Calculated properties

Compound & Space group & Case & Method & N(E) within ~0.2 eV of E$_F$ [states/eV per atom] & Average band velocity magnitude at E$_F$ [10⁵ m/s] \\
\hline
Ru$_2$WTa & Pmmm, orthorhombic & under 20 GPa & PW91 & 0.957 & 4.633 \\